DFT results

Compound & Space group & System & Functional & Remark & Result \\
\hline
scandium sesquitelluride (Sc2Te3) & P21/m, No. 11 & (010) face, 8.1 Å thick film & r²SCAN & - & specific surface energy 0.56 J m-2 \\
K4Ca4As3P & I4mm, No. 107 & - & PBEsol & - & me* 0.25 m_0 \\
BaSrLa2Co4O10 & I4/mmm & - & HSE03 & - & theoretical band gap Eg 0.00 eV \\
Pd5Al6 & C2/m, No. 12 & - & r²SCAN & - & unit cell dimension a 7.449 Å; b-axis length 12.66 Å; length of lattice vector c 4.245 Å \\
AgCuAu2Sn2 & Cmme & - & HSE06 & - & theoretical band gap Eg 0.00 eV \\
HfCrAlC & P-6m2, No. 187 & Pb replacing Al (Pb_Al) (next to 6 Al and 6 Cr), 1 out of 8 & r²SCAN & - & unit cell dimension a 3.133 Å; length of lattice vector c 13.64 Å; ⟨d⟩ from the doped site to its 12 NNs 2.998 Å; per-atom volume change ΔV/V0 2.058 % \\
Cu2Al4AsPSe4 & C222 & - & HSE06 & doubtful: it includes the strain energy of another functional's geometry & ΔE_mix vs. I-4m2 CuAl2AsSe2 and I-4m2 CuAl2PSe2 0.489 meV atom⁻¹ \\
Sc2VAsO8 & I-4m2, No. 119 & - & HSE06 & - & threshold energy for strong absorption (10 per micrometer) 5.417 eV; reflectance (589 nm) 11.01 %; real refractive index (589 nm) 1.993; optical constant k at λ = 589 nm 0.000; real refractive index (193 nm) 2.430 \\
TaTi2Ni3Al18 & C2, No. 5 & - & BLYP & doubtful: it includes the strain energy of another functional's geometry & formation enthalpy -0.27 eV/atom \\
Pt7Ni2 & - & (11-20) film, about 7 Å thick ({211} on the underlying cubic axes), with Au for the outermost Pt & LDA & - & density of states within about 0.2 eV of the Fermi energy 1.523 states/eV per atom; spin polarization near the Fermi level -38.37 %; maximum local spin moment 0.794 μB \\
Y2CrMoCSi2 & Cm & Mn substituting for Cr, 1 in 4 & PBEsol & - & density of states within about 0.4 eV of the Fermi energy 0.430 states/eV per atom; spin polarization near the Fermi level 1.39 %; cell spin magnetic moment 0.432 μB; maximum local spin moment 0.494 μB \\
Pt2AuCu9 & P4/mmm, No. 123 & - & r²SCAN & - & unit cell dimension a 3.706 Å; length of lattice vector c 11.06 Å \\
strontium trisulfide (SrS3) & P-421m, No. 113 & (100) face, 10.0 Å thick film & LDA & - & electron affinity 4.06 eV \\
Ba2Rh & P-3m1, No. 164 & - & HISS & doubtful & density of states within about 0.2 eV of the Fermi energy 0.535 states/eV per atom \\
Fe5GaAl4 & P4/mmm, No. 123 & (110) face, 8.1 Å thick film & HSE06 & doubtful & vacuum work function 4.72 eV \\
Y5GaAl4 & P4/mmm & (110) surface, 5.0 Å film & MACE-MPA-0 (machine-learned potential) & - & specific surface energy 1.04 J m-2 \\
AuAsO4 & I-4 & (100) surface, 15.1 Å film & LDA & - & E_vac − E_VBM 8.05 eV \\
TiN3Cl3 & P-1 & neutral Ti vacancy, 28-atom cell, from the pure elements & LDA & doubtful: it includes the strain energy of another functional's geometry & E_form 10.39 eV \\
HfSn3SSe7 & P3m1 & Te substituting for Se (site 4 of 7), 1 in 21 & HSE06+D3(BJ) & - & theoretical widest band gap in the vicinity of the Fermi level 1.042 eV; theoretical gap between the highest occupied and lowest unoccupied levels 1.042 eV \\
Hf5AlPb2 & - & (101) slab, with a thickness of about 7 Å & r²SCAN & - & density of states within about 0.2 eV of the Fermi energy 0.776 states/eV per atom \\
TiCo6Al5 & Cmmm, No. 65 & (010) face, 18.1 Å thick film & MACE-MPA-0 (machine-learned potential) & - & specific surface energy 1.96 J m-2 \\
Mg2Zr2Ti & I4/mmm, No. 139 & - & r2SCAN+SOC & - & density of states within about 0.4 eV of the Fermi energy 0.689 states/eV per atom \\
Hg4ZnSe2Te3 & R3m, No. 160 & (11-20) face, 8.9 Å thick film & MS1 & doubtful: it includes the strain energy of another functional's geometry & specific surface energy 0.07 J m-2 \\
Hf4O & C2/c & Zr substituting for Hf (14-fold site), 1 in 24 & HSE06 & - & energy of substitution -0.09 eV \\
MgYAl4 & P-3m1 & Au substituting for Mg, 1 in 6 & PET-OMAD-S (machine-learned potential) & - & energy of substitution -0.19 eV \\
AlB2P2As & Cmc21, No. 36 & neutral B antisite on the As site (B_As), vs. pure elements, 72 atoms/cell & PBEsol & doubtful: it relaxed to a cell whose proportions differ from the given one's by over 8% & E_form 1.54 eV \\
Mg2YAs2 & - & (11-20) slab, roughly 11 angstroms thick, using the ordered phase's crystallographic axes, outermost magnesium atoms replaced by indium & TASK & - & theoretical band gap Eg 0.00 eV \\
α-ThSi2-type calcium disilicide & - & Hf replacing Ca (Hf_Ca), 1 out of 10 & PBEsol & - & density of states within about 0.4 eV of the Fermi energy 0.300 states/eV per atom \\
Ta2Ru3Co3 & P-4m2 & Zr substituting for Ta (next to 8 Co and 4 Ru), 1 in 8 & PBEsol & - & density of states within about 0.4 eV of the Fermi energy 1.138 states/eV per atom \\
Pb3SnS3Se & R3m, No. 160 & - & r²SCAN & - & formation enthalpy -0.61 eV/atom \\
hafnium(IV) sulfide (HfS2) & - & Ti replacing Hf (Ti_Hf) in a sheet, 25% Ti-doped & vdW-DF2 & - & electron affinity 5.77 eV \\
Mg3TaIr4 & P4/mmm & - & r²SCAN & - & density of states within about 0.4 eV of the Fermi energy 0.236 states/eV per atom \\